Simulation summary

optB86b-vdW on r2SCAN geometries predicts that a W_Ni center in NiSi2 (No. 225) (Δμi ≤ 0 and vacancy E_f ≥ 0 as the only bounds on the rich limits, no limits from other compounds) (remark: not checked against measurements) has a defect formation energy of dissolved W, Ni-rich chemical potentials, bulk W reference of 2.12 eV and a defect formation energy of dissolved W, Si-rich chemical potentials, bulk W reference of 1.14 eV.

LAK on r2SCAN geometries predicts that monoclinic β-Ga2O3 (C2/m) with 2.5% of the Ga atoms replaced by Ta (9.5×10²⁰ cm⁻³) (periodic supercell, dopant charge state q = 0, site next to 6 O, undoped r2SCAN cell parameters, site point group m, SOC not included) (remark: not checked against measurements) has a band velocity at the Fermi surface normalized to the undoped band's (corrected for the dopant array's band folding) of 0.98, an unfolded spectral weight at the Fermi level of 97 %, a Ta character of the band at the Fermi surface of 1.7 % and a site-projected band weight at the Fermi surface (replaced atom, before doping) of 1.3 %.

ωB97X-D3(BJ) predicts that gaseous WCl5(OSiMe3) (name: pentachloro(trimethylsiloxo)tungsten) has a shortest center-to-ligand W-Cl distance of 2.282 Å, a longest W–Cl distance from the central atom to a ligand of 2.320 Å, a tungsten–oxygen distance of 1.793 Å, a smallest angle subtended at tungsten by two bonded chlorine atoms of 87 degrees, a maximum Cl–W–Cl valence angle of 178 degrees and a smallest chlorine–tungsten–oxygen angle of 88 degrees.

PBEsol on rescaled r2SCAN geometries predicts that a free-standing 0.8 nm diameter [110] nanowire of Al2Sc (Fd-3m) (15 atoms per repeat, as Al10Sc5) (remark: this method missed its lab check on elements' work functions) has a WF of 3.68 eV.

HSE predicts that V_Zr–F_O in ZrSiO4 (No. 141) (charge 0, spin 1/2, about C1 symmetry, nucleus: F with 1 Si at 1.62 Å and 1 Zr at 2.48 Å, part of the defect, 3.17 Å from the atom with the most spin) (remark: this charge is never the stable one; in a test radical the isotropic part was over 25% off the all-electron value) has a principal fluorine-19 hyperfine coupling closest to zero of -3.15 MHz, a ¹⁹F hyperfine A-tensor eigenvalue with the second-largest absolute value of -3.20 MHz, a largest-magnitude principal value of the ¹⁹F hyperfine tensor of 5.14 MHz and an AFC^core(¹⁹F) of -0.45 MHz.

HSE06 on r2SCAN geometries gives an O atom (bonded to 1 In and 3 Ga; 3.14 Å from the defect) at two interstitial H from a split H2 (charge 0; as one H on metal and a hydroxyl; the metals nearest to either H are In at 1.7 Å, Zn at 2.5 Å, Ga at 2.6 Å, In at 2.6 Å and Ga at 3.0 Å) in In-Ga-Zn oxide (amorphous, 2:1:1 metal atomic ratio) (remark: such values missed their lab check; a learned potential made the glass; the structure isn't a minimum in HSE06) a ¹⁷O quadrupole coupling constant (C_Q) of 1.90 MHz.

HSE06 ΔSCF predicts that an O atom (bonded to 1 Al at 1.71 Å and 1 Hf at 1.95 Å with an angle of 152°; 3.2 Å from the defect's centre; 0.4 Å into the amorphous HfO2 from the interface) at an O vacancy with added F (charge +1; 0.1 Å into the amorphous Al2O3 from the interface) in a stack of a-HfO2/a-Al2O3 stack (remark: atoms' shifts narrowly missed their lab check; one small model of the interface; includes a wider rearrangement of the stack; atoms move off their sites) has an O 1s core-level shift with respect to the mean binding energy in the interior of a-HfO2 without the defect of -0.55 eV.

DD-PBE0 on HSE06 geometries gives Sn_Si–Ge_Si in alpha-quartz SiO2 (charge -1, spin 1/2, about C1 symmetry, nucleus: O with 1 Ge at 1.71 Å and 1 Sn at 2.08 Å, 2.08 Å from the atom with the most spin) (remark: a lower, rearranged state exists; the sign means little, as η is near 1) a ¹⁷O CQ of 5.86 MHz.

transition-state theory on HSE06-D3(BJ)//r2SCAN+rVV10 gives the reaction N2H4 → NHNH2* + H* (dissociative adsorption) on clean anatase (101) face of TiO2 (computational cell spanning 1.16 nm^2) (remark: r2SCAN+rVV10 missed its lab check on barriers; a higher saddle may lie on the way) a base-10 logarithm of the forward reaction rate (s⁻¹ per vacant site) for the gaseous reactant at 1 Torr and 400 °C of 2.8, a log10 k for the surface reaction of the adsorbed reactant (k in s⁻¹, 100 °C) of -2.6, a log10 k for the surface reaction of the adsorbed reactant (k in s⁻¹, 200 °C) of 0.5, a log10 k for the surface reaction of the adsorbed reactant (k in s⁻¹, 300 °C) of 2.5 and a log10 k for the surface reaction of the adsorbed reactant (k in s⁻¹, 400 °C) of 3.9.

r2SCAN on r2SCAN+rVV10 geometries predicts that the reaction Sn-O + H2O → Sn-OH + H-O of one molecule with one Sn-O bond in a-ZnSnO3 (one site picked for a low TS, d(Sn–O) = 2.02 Å, CN(attacked Sn) = 5 O, CN(leaving O) = 1 Zn + 2 Sn, angles to the bond at O = 117°, 141°) (remark: barely checked against measurements; a learned potential made the glass; other bonds change too; probably about 0.2 eV too low, to judge by coupled cluster on molecules; the search is unsure in glasses with a metal; includes the molecule's move from another atom, where it may react more easily) has a transition-state energy above the molecule's lowest state beside the bond of 0.43 eV.

PW6B95-D3(BJ)//ωB97X-D3(BJ) predicts that the gas-phase oxidative addition Rh(MeCp) + PH3 → RhH(MeCp)(PH2) (remark: the same calculation in ωB97M-V missed its lab check on activation energies) has a relative enthalpy of the triplet transition state for step 2 of 2 at 298 K (separated reactants = 0) of -114.7 kJ mol⁻¹.

r²SCAN gives an In atom (neighbours O at 2.05, 2.08, 2.16, 2.26 and 2.35 Å; nearest metal In at 3.18 Å; 2.38 Å from the defect) at an O vacancy (charge +2; the missing O was bonded to 2 In and 1 Ga; nearest metals In at 2.3 Å, In at 2.4 Å, Ga at 3.3 Å, In at 3.4 Å and In at 3.6 Å) in indium gallium oxide (amorphous, 1 In per 1 Ga) (remark: such values missed their lab check, which had only other elements; a learned potential made the glass; the sign means little, as η is near 1) a C_Q (e²qQ/h) of ¹¹⁵In of -248 MHz and an EFG tensor asymmetry of 0.90.

optB88-vdW on rev-vdW-DF2 geometries predicts that an ordered monolayer of the carboxylic acid C19H38O2 (R-COOH → RCOO* + ½ H2, R = octadecyl) on clean NiAl(110) surface (remark: this kind of calculation missed its lab check) has a preferred areal density based on per-molecule energy (3.46 versus 4.33) of 4.33 molecules/nm².

GGA-PBEsol gives a 3-atom Pd cluster on β-Si3N4(10-10) with 4.5 NH2 and 4.5 NH per nm² (lowest form found, unreacted with the surface) (remark: the same calculation in r2SCAN+rVV10 missed its lab check; may include a change of the surface itself) an Eb = [n E_adatom/slab − E_cluster/slab − (n − 1) E_slab]/n of 0.36 eV, an energy to remove one atom from the cluster as an isolated adatom of 0.76 eV, an energy per atom relative to the bulk metal of 2.00 eV and a cluster binding energy per atom with respect to atoms in vacuum (> 0 if bound) of 2.44 eV.

harmonic transition-state theory on optB88-vdW//rev-vdW-DF2 gives adsorbed SiCl2N(CH3)2 splitting into adsorbed N(CH3)2 and SiCl2 on tetragonal MoSi2(110) with Mo/Si termination (remark: the same calculation in rev-vdW-DF2 missed its lab check on barriers) a base-10 logarithm of the forward reaction rate constant in s⁻¹ at 200 °C of 3.4, a base-10 logarithm of the forward reaction rate constant in s⁻¹ at 300 °C of 5.2, a base-10 logarithm of the forward reaction rate constant in s⁻¹ at 400 °C of 6.4 and a 300 °C reverse rate constant per site at unit coverages, log10(k/s⁻¹) of 6.9.

r2SCAN+rVV10 predicts that HfS2 (No. 164) (1T polytype, pulled in tension in the [0001] direction, other stresses relaxed) has a transverse strain perpendicular to the loading direction and to [2-1-10] at 12.5% tensile strain of -0.1 % and a transverse strain perpendicular to the loading direction and to [2-1-10] at 15% tensile strain of -0.1 %.

r2SCAN with semicore states gives an O atom (bonded to 2 In and 2 Ga at 1.97 to 2.18 Å) in amorphous In-Ga oxide (In:Ga = 2:1) (defect-free, quenched sample 3) (remark: such values missed their lab check; a learned potential made the glass) a ¹⁷O quadrupole coupling constant (C_Q) of -2.10 MHz.

r²SCAN predicts that P on N's site next to P on N's site in wurtzite GaN (P63mc) (charge 0, Cs symmetry, local vibrational mode: the 2nd highest of 4, in a phonon gap) (remark: its lab check passed, but had no case like this) has a harmonic vibrational frequency of 484 cm-1.

ωB97X-D3(BJ) predicts that the reactant complex of the gas-phase abstraction Cu(iPr-amd) + Cl → Cu(CH3CH(CH3)NC(CH2)NCH(CH3)CH3) + HCl (doublet; iPr-amd: N,N'-diisopropylacetamidinate) has a S − ΣS(free reactants) at 298 K, 1 bar of -112.1 J/(mol K), a Cu–Cl distance for the extra bond between the two reactants of 2.12 Å, a Mayer bond order of the extra copper–chlorine bond connecting the two reactant fragments of 0.98, a Hirshfeld partial charge summed over the first reactant's atoms of 0.43 e and a net unpaired spin population on the atoms from the first reactant of 0.93.

r2SCAN + T-matrix and Boltzmann transport predicts that a Ga_C center in 4H-SiC (4H polytype, neutral defect on the hexagonal C site with 1 unpaired electron, orientational average) (remark: this method missed its lab check; leaves out scattering by the defect's spin or reorientation; rough, as it's largely extrapolated to long waves; rough, as its electronic state depends on the k-points) has a κL at 300 K with 1 × 10²¹ defects/cm³ of 45.4 W m-1 K-1.

r²SCAN predicts that V_Hf–N_i in AlHf (No. 63) (remark: only metastable, as the same atoms are lower as a pair) has a point-defect relaxation volume from a 192-site supercell calculation of -2.1 Å^3, a shortest defect–Al distance of 1.99 Å and a d(N–vac) of 2.36 Å.

DLPNO-CCSD(T)/CBS//B3LYP-D4 plus ωB97M-V/SMD solvation predicts that the aqueous oxidation of the Si-C bond of SiF3-CH2SiH3 (a cluster model of SiC or SiCO) by HO2⁻ (3 further explicit waters, etchant at 1 mol/L, multistep oxidation) (remark: this method missed its lab check) has a ΔG‡(25 °C, largest rise from reactants or any earlier minimum, incl. off-path) of 129.5 kJ mol⁻¹ and a base-10 logarithm of the per-bond Eyring rate in s⁻¹ at 25 °C and an etchant concentration of 1 mol L⁻¹ of -9.9.

HSE06-D3(BJ)//r2SCAN+rVV10 with a ωB97M-V cluster correction predicts that the etch step (*Ge)SiHCl2 → *GeH + SiCl2(g) (SiCl2 leaving) on Ge(111), with one H on each top Ge atom (1.25 nm² cell) (remark: r2SCAN+rVV10 missed its lab check on barriers) has an activation barrier of 2.23 eV and an overall energy barrier (largest increase from any state to a subsequent one, including desorption) of 2.23 eV.

binary-encounter-Bethe (BEB) theory on G0W0 levels//ωB97X-D3(BJ) predicts that gaseous IrCp(thf) (name: (cyclopentadienyl)(tetrahydrofuran)iridium) (remark: not checked against measurements; a ground state's spin is unsure) has a total ionization cross section at an incident electron energy of 50 eV of 35.2 Å², a total ionization cross section at an incident electron energy of 70 eV of 36.4 Å², a total ionization cross section at an incident electron energy of 100 eV of 34.9 Å², a total ionization cross section at an incident electron energy of 200 eV of 27.4 Å², a total ionization cross section at an incident electron energy of 500 eV of 15.9 Å² and a total ionization cross section at an incident electron energy of 1000 eV of 9.63 Å².

PBEsol on rescaled r2SCAN geometries predicts that an additional F atom in a-Ru70Ta30 (ensemble average over cells, strongest binding site half occupied when equilibrated with ideal F2 gas) (remark: not checked against measurements; the glass itself settled at a site, which makes this unsure; a most stable site has a host atom moved to another place, and a lower one may have been missed; a learned potential made the glass) has a gas pressure at 25 °C as log₁₀(p/bar) of -47.2, a gas pressure at 100 °C as log₁₀(p/bar) of -36.0 and a gas pressure at 400 °C as log₁₀(p/bar) of -16.3.

HSE predicts that O_i–H_i in cubic In2O3 (spin state with total moment 1 μB for defect charge +2 and 0 μB for defect charge +1, metastable form of the defect at charge +1) (remark: the pair isn't bound at some charges; such barriers missed their lab check, and real ones can be far lower) has a classical barrier for electron capture at charge state +2 (configuration-coordinate diagram) of 0.02 eV.

transition-state theory with Eckart tunneling on ωB97M-V//ωB97X-D3(BJ) predicts that the abstraction reaction HfI4 + GeH3 → HfI3 + GeH3I in the gas phase (remark: not checked against measurements; part of the path wasn't followed, so the barrier may be higher; strong spin-orbit coupling is left out) has a base-10 logarithm of the high-pressure-limit probability of reaction per collision at 100 °C of -9.7, a base-10 logarithm of the high-pressure-limit probability of reaction per collision at 200 °C of -8.6, a base-10 logarithm of the high-pressure-limit probability of reaction per collision at 300 °C of -7.8 and a base-10 logarithm of the high-pressure-limit probability of reaction per collision at 400 °C of -7.3.

HISS gives V_Zn–W_In in ZnGaInO4 (No. 10) (ordered-cation cell, In site, coordination number 6 (O), d_avg = 2.19 Å, M = 1 μB (q = +2), M = 0 μB (q = +1)) (remark: such values missed their lab check) an E(q = +2, Req of q = +1) − E(q = +2, Req of q = +2) of 1.43 eV, a SHR in charge state +2, from the geometry of charge state +1 of 54, an effective phonon energy ħΩ in charge state +2, along the +2/+1 configuration coordinate of 23 meV, an E(q = +1, Req of q = +2) − E(q = +1, Req of q = +1) of 1.64 eV, a SHR in charge state +1, from the geometry of charge state +2 of 47 and an effective phonon energy ħΩ in charge state +1, along the +2/+1 configuration coordinate of 32 meV.

r2SCAN+rVV10 predicts that a surface Si atom (bonded to 2 Si and Ge, and to Cl of the adsorbate; 0.7 Å below the adsorbate-free surface's top heavy atom) beside intact adsorbed HfCl4 on clean p(2×2)-reconstructed Si0.5Ge0.5(100) surface with asymmetric dimers (0.82 nm⁻² coverage) (remark: one random arrangement of the alloy) has a minimum Si–Si bond length of 2.34 Å, a d_max(Si–Si) of 2.35 Å, an internuclear distance of the silicon-germanium bond of 2.47 Å and an interatomic distance of the Si-Cl bond (substrate to adsorbate) of 2.31 Å.

transition-state theory on r2SCAN+rVV10 gives the reaction GeH4(g) → GeH3* + H* (dissociative adsorption; GeH3 goes to the In atom and H to the N atom) at two bonded surface atoms (bare In and bare N) on clean (10-10)-oriented InN surface (1.61 nm² simulation cell) (remark: this method missed its lab check on barriers; the saddle may be that of another motion) a log₁₀ of the rate of crossing the barrier from the gas, per free site, in s⁻¹, at p = 1 Torr and T = 700 °C of 4.5, a decadic logarithm of the kinetic constant in 1/s for an intermediate crossing the barrier at 400 °C of 2.7, a decadic logarithm of the kinetic constant in 1/s for an intermediate crossing the barrier at 550 °C of 4.5 and a decadic logarithm of the kinetic constant in 1/s for an intermediate crossing the barrier at 700 °C of 5.8.

HSE predicts that a Si dangling bond (backed by three Si, a centre of the Pb family) with added F near the interface of Si2N2O layer on Si(001) (0.9 Å from interface 1 on the Si side) (remark: one site in one model; shallow levels aren't counted; a lower structure may be missing) has a stable defect charge state q from VBM to CBM of Si of 0.00 e.

rev-vdW-DF2 predicts that the reaction Ni(tmeda)* → Ni(CH3N(CH2)CH2CH2N(CH3)CH3)* + H* on Al-terminated Ni2Al3(10-11) (tmeda: tetramethylethylenediamine) has a TS C···H distance (bond cleavage) of 1.56 Å, a magnitude of the TS imaginary frequency with the slab atoms held fixed of 1329 cm-1, a net atomic Bader charges summed over the adsorbate in the transition state of -2.03 e and a ZPE correction to Ea,fwd of -0.21 eV.